DFT results

[rigid-ion Morse (force field)] ordered Sn0.5Si0.25Ge0.25O2 (Pmmm) (remark: doubtful: the cell and its end members may not have kept one structure): enthalpy of mixing ΔH_mix from the Pmmm end members SnGeO4 and SnSiO4 = -2.712 meV per atom